Calculated properties

ZrAu4 [I4/m] (+2% biaxial strain in the (001) plane) was studied in DFT (LDA), where its calculated electronic band gap equals 0.00 eV.
Within DFT (r2SCAN), Ca2ZnSb2 [C2/m, no. 12] (+1% biaxial strain parallel to (010)) is found to have a cell parameter a of 12.40 angstrom, a b-axis lattice constant of 4.356 angstrom, a c-axis length of 11.93 angstrom, a density of 4.647 g cm⁻³, an average nearest-neighbor distance of 2.879 angstrom and a shortest Zn–neighbor distance in the first coordination shell of 2.681 angstrom.
Within DFT (r2SCAN), CaZrWO6 [P312, no. 149] (remark: doubtful: two programs disagree under PBEsol) is found to have an average nearest-neighbor distance of 2.001 angstrom and a mean W-site bond distance (CN = 6) of 1.930 angstrom.
As measured, YS (Fm-3m) has a band gap of 0 eV (a metal, no gap). YS [P63/mmc] (started as wurtzite) was studied in DFT (r2SCAN), where its calculated electronic band gap equals 0.00 eV.
HfSi5C3Ge3 [P3m1] was studied in PET-MAD-S 1.6 (machine-learned potential) (remark: without LO-TO splitting), where its maximum zone-center phonon frequency (no LO-TO splitting) equals 825 cm-1.
Within DFT (r2SCAN), Ti3NbFe [C2/m, no. 12] (at a pressure of 2 GPa) is found to have a calculated electronic band gap of 0.00 eV.
Within evGW0@PBEsol, Rb2MgIBr3 [Immm, no. 71] (at a pressure of 4.5 GPa) is found to have a calculated smallest valence-to-conduction band gap at the same k-point of 6.570 eV.
Within HSE06+D3(BJ), C16H15 [P-1, no. 2] (at a pressure of 2 GPa) (remark: doubtful: the cell isn't fully relaxed) is found to have an atomic volume of 7.6 A^3/atom.
Li2MgHgF6 [P4/mmm, no. 123] was studied in r2SCAN+D3(BJ), where its formation energy from the elements equals -2.50 eV/atom.
Rh3Al3Si [R-3m, no. 166] was studied in PET-OMat-S (machine-learned potential), where its arithmetic mean of the Voigt and Reuss shear moduli equals 52.90 GPa, its Young's modulus (Voigt–Reuss–Hill average) equals 143.9 GPa, its second-order elastic constant C11 equals 277.7 GPa, its second-order elastic constant C12 equals 143.9 GPa, its second-order elastic constant C13 equals 107.0 GPa and its second-order elastic constant C33 equals 280.1 GPa.
Within DFT (r2SCAN), Cd2Zn2Se3Te [C2, no. 5] (-0.5% biaxial strain parallel to (001)) is found to have an atomic volume of 26.9 A^3/atom.
Within SevenNet-0 (machine-learned potential), Tl2NbBr2I4 [I4/mmm] (remark: doubtful: it relaxed to a cell whose proportions differ from the given one's by over 8%; without LO-TO splitting) is found to have a maximum zone-center phonon frequency (no LO-TO splitting) of 236 cm-1.